First-principles data

With HSE12s, we obtain for MoTa15Si8 (Imm2) a N(E) within ~0.4 eV of E_F of 0.465 states/eV per atom.
Calculations on the (001) surface of WV2Si6 (C222) (19.1 Å thick layer) with HISS yield a work function of 4.35 eV.
Calculations on the Bi_{Te} defect in ordered Cd0.5Zn0.5Se0.75Te0.25 (C2) (1 out of 4) with LDA (remark: doubtful: it includes the strain energy of another functional's geometry) yield a substitution energy of 1.95 eV.
With r²SCAN, we obtain for the Bi_{Se} defect in NbCu3SeTe3 (R3m) (1 out of 4) an a-axis lattice constant of 8.311 Å, a c-axis lattice parameter of 10.36 Å, a doped-site bond distance d_avg, averaged over the 4 nearest neighbours of 2.703 Å and a volume change per atom of 1.019 %.
With rev-vdW-DF2, we obtain for a sheet of SnSi4C3Ge2 (Imm2) (1 layer) a heat of formation of 0.25 eV atom⁻¹.
Calculations on FeTaO4 (iron(III) tantalate) (C2/m) with r²SCAN yield a net spin moment of 0.83 μB per atom.
With SCAN0, we obtain for ordered Sn0.5Ge0.5Te0.125S0.125Se0.75 (Pm) (remark: doubtful: it includes the strain energy of another functional's geometry) an energy of mixing ΔE_mix (reference states: Sn2Ge2SSe3 and Sn2Ge2TeSe3, both in space group R3m) of 12.56 meV/atom.
With LDA, we obtain for the (110) surface of CuAg2 (P4/nmm) (8.0 Å thick layer) (remark: doubtful: it includes the strain energy of another functional's geometry) a surface energy per unit area of 1.39 J m-2.
Calculations on the (110) surface of ordered Hf1.5Zr0.5Pd (P4mm) (6.9 Å thick layer) with r²SCAN yield a surface energy per unit area of 1.98 J m-2.
With r2SCAN+rVV10, we obtain for the Se_{Al} defect in scandium aluminate perovskite (1 out of 8) a calculated occupied-unoccupied gap of 0.909 eV.
With PBEsol, we obtain for a neutral Ti vacancy in TiIrAl3 (Pm-3m) (30-atom cell, from the pure elements) an E_form of -0.27 eV.
Calculations on the Ga_{Zn} defect (site 2 of 2) in Zn3Cs2S4 (Ibam) (1 out of 12) with r2SCAN+rVV10 yield a total spin magnetic moment of the cell of 1 μB and a largest single-site spin moment (m_max) of 0.257 μB.